First-principles data

Q: What does LAK on r²SCAN geometries give for the metal atom (of those within 4 Å) whose 1s level changes most at an O vacancy (charge +2) in amorphous multicomponent oxide with In, Ga and Zn cations in a mole ratio of 3:1:2 (remark: such values missed their lab check; a learned potential made the glass; some sites include a lasting rearrangement of the glass)?
A: The mean abs(C_Q) of ⁶⁷Zn for 12 sites with Zn as that atom is 34.7 MHz, the lower end of the range of ⁶⁷Zn C_Q magnitudes across 12 sites occupied by zinc is 14.4 MHz, the max abs(C_Q) of ⁶⁷Zn over 12 sites where the atom is Zn is 55.3 MHz, the 1σ scatter of absolute ⁶⁷Zn C_Q values over 12 sites occupied by Zn is 15.1 MHz and the site-averaged ⁶⁷Zn quadrupolar coupling magnitude abs(C_Q) over 6 sites bonded to 4 O is 25.8 MHz.

Task: estimate the HSE06 on r²SCAN geometries result for the metal atom (of those within 4 Å) whose 1s level changes most at an O vacancy (charge +2) in amorphous Ga-Zn oxide (Ga:Zn = 5:1) (remark: such values missed their lab check; a learned potential made the glass; most sites include a lasting rearrangement of the glass).
Answer: mean abs(C_Q) of ⁶⁷Zn for 7 sites with Zn as that atom 30.7 MHz, lower end of the range of ⁶⁷Zn C_Q magnitudes across 7 sites occupied by zinc 17.8 MHz, max abs(C_Q) of ⁶⁷Zn over 7 sites where the atom is Zn 48.1 MHz and 1σ scatter of absolute ⁶⁷Zn C_Q values over 7 sites occupied by Zn 13.4 MHz

Q: What does r2SCAN give for the nearest metal to an H on metal at an O vacancy holding one H (charge +1) in amorphous multicomponent oxide with In, Ga and Zn cations in a mole ratio of 2:1:2 (remark: such values missed their lab check; a learned potential made the glass; some sites include a lasting rearrangement of the glass)?
A: The mean abs(C_Q) of ⁶⁷Zn for 8 sites with Zn as that atom is 21.3 MHz, the lower end of the range of ⁶⁷Zn C_Q magnitudes across 8 sites occupied by zinc is 16.3 MHz, the max abs(C_Q) of ⁶⁷Zn over 8 sites where the atom is Zn is 27.7 MHz, the 1σ scatter of absolute ⁶⁷Zn C_Q values over 8 sites occupied by Zn is 4.3 MHz, the average absolute value of e²qQ/h (C_Q) for ⁷¹Ga at 9 such sites occupied by gallium is 15.3 MHz and the smallest magnitude of the ⁷¹Ga quadrupole coupling constant C_Q over 9 sites where the metal is Ga is 7.0 MHz.

Task: estimate the LAK on r²SCAN geometries result for a metal with a share of the trapped electrons at an O vacancy (charge 0) in a-InZnO (In:Zn = 1:3) (remark: such values missed their lab check; a learned potential made the glass; some sites may ionize in a larger cell; some sites aren't minima in HSE06; some sites include a lasting rearrangement of the glass).
Answer: mean abs(C_Q) of ⁶⁷Zn for 16 sites with Zn as that atom 23.7 MHz, lower end of the range of ⁶⁷Zn C_Q magnitudes across 16 sites occupied by zinc 9.3 MHz, max abs(C_Q) of ⁶⁷Zn over 16 sites where the atom is Zn 45.9 MHz and 1σ scatter of absolute ⁶⁷Zn C_Q values over 16 sites occupied by Zn 13.3 MHz

Task: estimate the HSE06 on r²SCAN geometries result for the metal atom (of those within 4 Å) whose 1s level changes most at an O vacancy (charge +2) in low-density a-InGaZnO4 (ρ = 5.24 g/cm³) (remark: such values missed their lab check; a learned potential made the glass; some sites aren't minima in HSE06; most sites include a lasting rearrangement of the glass).
Answer: mean abs(C_Q) of ⁶⁷Zn for 21 sites with Zn as that atom 41.9 MHz, lower end of the range of ⁶⁷Zn C_Q magnitudes across 21 sites occupied by zinc 13.7 MHz, max abs(C_Q) of ⁶⁷Zn over 21 sites where the atom is Zn 58.3 MHz, 1σ scatter of absolute ⁶⁷Zn C_Q values over 21 sites occupied by Zn 14.3 MHz and site-averaged ⁶⁷Zn quadrupolar coupling magnitude abs(C_Q) over 12 sites bonded to 3 O 52.2 MHz

Q: What does LAK on r²SCAN geometries give for the metal atom (of those within 4 Å) whose 1s level changes most at interstitial H (charge +1) in amorphous multicomponent oxide with In, Ga and Zn cations in a mole ratio of 1:3:6 (remark: such values missed their lab check; a learned potential made the glass; some sites aren't minima in HSE06; some sites include a lasting rearrangement of the glass)?
A: The mean abs(C_Q) of ⁶⁷Zn for 22 sites with Zn as that atom is 30.3 MHz, the lower end of the range of ⁶⁷Zn C_Q magnitudes across 22 sites occupied by zinc is 2.5 MHz, the max abs(C_Q) of ⁶⁷Zn over 22 sites where the atom is Zn is 56.0 MHz, the 1σ scatter of absolute ⁶⁷Zn C_Q values over 22 sites occupied by Zn is 14.6 MHz, the site-averaged ⁶⁷Zn quadrupolar coupling magnitude abs(C_Q) over 4 sites bonded to 3 O is 54.7 MHz and the site-averaged ⁶⁷Zn quadrupolar coupling magnitude abs(C_Q) over 15 sites bonded to 4 O is 26.8 MHz.

Task: estimate the HSE06 on r²SCAN geometries result for the nearest metal to an H on metal at an O vacancy holding two H (charge 0) in a-InZnO (In:Zn = 1:1) (remark: such values missed their lab check; a learned potential made the glass; some sites aren't minima in HSE06; some sites include a lasting rearrangement of the glass).
Answer: mean abs(C_Q) of ⁶⁷Zn for 5 sites with Zn as that atom 21.7 MHz, lower end of the range of ⁶⁷Zn C_Q magnitudes across 5 sites occupied by zinc 10.1 MHz, max abs(C_Q) of ⁶⁷Zn over 5 sites where the atom is Zn 33.6 MHz and 1σ scatter of absolute ⁶⁷Zn C_Q values over 5 sites occupied by Zn 8.5 MHz